Calculated properties

the bond-breaking step CO2* → CO* + O* on oxygen-precovered ruthenium (0001), 5.9 O nm⁻² (A = 1.02 nm²) was studied in harmonic transition-state theory on rev-vdW-DF2 (remark: this method missed its lab check on clean surfaces' barriers; the barrier may be too high, as the path starts above the reactants' lowest state), where its log10(k_f/s⁻¹) at 200 °C equals 3.5, its log10(k_f/s⁻¹) at 300 °C equals 4.9, its log10(k_f/s⁻¹) at 400 °C equals 5.8, its log10 k_b (s⁻¹ per site, unit coverages) at 300 °C equals -1.0 and its base-10 logarithm of the reaction probability per incident gas molecule at 300 °C, if not blocked by the layer equals -7.1. An O atom (bonded to 4 In at 2.09 to 2.21 Å) in InGaZnO4 in a low-density amorphous state at 5.53 g/cm³ (quenched structure 7, no defects) was studied in r²SCAN with semicore states (remark: such values missed their lab check; a learned potential made the glass), where its nuclear quadrupole coupling constant C_Q of ¹⁷O equals -1.59 MHz.